Computed values

formula; system; theory; remark; result
N at the O site near the GaN(0001) interface with Al2O3 on top; 1.8 Å deep in a-Al2O3 on N-face GaN (000-1), interface 2, 3 Al neighbours; HISS; "one site in one model; a metastable level in HSE06; includes a wider rearrangement of the stack; the same calculation in HSE06 missed its lab check"; transition level above valence band of GaN (+2/+1) 0.97 eV
a Ga vacancy near the interface of SiO2 on GaN(1-100); 3.4 Å into the GaN from interface 2, at a site bonded to 4 N; HSE06; "one site in one model; a metastable level; the defect moves or rebonds away from this site; this method missed its lab check"; transition level above valence band of GaN (+3/0) 0.91 eV
a Ga vacancy with added H near the interface of Al2SiO5 on GaN(0001); 3.5 Å into the GaN from interface 1, the Ga face, (0001), of GaN against Al2SiO5; HISS; "one site in one model; the defect moves or rebonds away from this site; includes a wider rearrangement of the stack; an unsure charge correction; the same calculation in HSE06 missed its lab check"; "transition level above valence band of GaN (+4/+3) 0.92 eV; transition level above valence band of GaN (+3/+2) 2.05 eV; transition level above valence band of GaN (+3/-1) 1.97 eV"
(V_N + F) near the interface of polar-oriented GaN with overlying Si3N4; Si3N4/GaN interface #1 (Ga-polar, (0001)), 1.5 Å on the amorphous Si3N4 side; HISS; "one site in one model; the defect moves or rebonds away from this site; the same calculation in HSE06 missed its lab check"; transition level above valence band of GaN (+2/0) 1.97 eV